Computed values

We ran RPBE on Sc-site Co at the [001] symmetric tilt Σ5 (310) boundary in the L1₂ intermetallic Al3Sc (one solute per 1.06 nm² of boundary area) (remark: not checked against measurements; the solute relaxes over 1 Å off that site) and found that its impurity segregation energy at the most favourable site with respect to a substitutional lattice site in bulk Al3Sc (negative = exothermic) is -1.28 eV.
We ran r2SCAN meta-GGA on P replacing Sc at the coincidence-site interface joining the (111) face of Al3Sc to the Si-terminated (111) face of 3C-SiC (substitutional solute on the Sc sublattice at 2.8 Å from the interfacial plane, 1.16 nm² per solute, 4:13 supercell matching, rotation 13.9°, in-plane strain in SiC of 4.1% and 4.1%) (remark: not checked against measurements; an idealized interface, with no sites tried inside the SiC; the solute relaxes over 1 Å off that site) and found that its E_seg vs. substitutional solute in bulk Al3Sc (E_seg < 0: segregation favored) is -0.16 eV.